First-principles data

When a Mo3Ta3N4(110) slab [P4mm] (8.5 Å thick layer) is calculated with DFT (PBEsol), the calculated band gap is 0.00 eV.